Formula & Symmetry & Case & Functional & Work function [eV] \\
\hline
Y3Cu2Zn4 & C2/m & (110) surface, 7.9 Å film & GGA-PBEsol & 3.69 \\
PdSe & R3m & (11-20) surface, 5.3 Å film & rMS-RPBEl & 4.97 \\